AgMn2TlTe4 (space group I-42m) / r2SCAN meta-GGA / orientationally averaged effective hole mass (harmonic average) 0.417 mₑ / maximum local spin moment 4.436 Bohr magnetons